* Hf2CN (space group P4/mmm), (110) surface, 6.9 Å film: PBE DOS within ~0.2 eV of E<sub>F</sub> 0.239 states/eV per atom